{"compound": "In5Cl3I2 (100) surface", "space_group": "C2/m, No. 12", "system": "12.7 Å film", "method": "HSE06", "ionization potential (IP) [eV]": 5.52}
{"compound": "Sc3Ru2Ir", "space_group": "P4/mmm", "system": "(110) surface, 4.5 Å film", "method": "r²SCAN", "DOS near E_F (about ±0.2 eV) [states/eV per atom]": 1.021}
{"compound": "Cd3MgSTe3 (11-20) surface", "space_group": "R3m, No. 160", "system": "11.2 Å film", "method": "PBEsol", "electron affinity χ [eV]": 4.04}
{"compound": "HgCu2I4", "space_group": "P-42m, No. 111", "system": "S at the I position (SI), 1 in 16", "method": "r²SCAN", "a-axis lattice constant [angstrom]": 6.044, "length of lattice vector c [angstrom]": 6.274, "average distance from the dopant site to its 3 nearest neighbors [angstrom]": 2.265, "ΔV_atom/V_atom [%]": -2.626}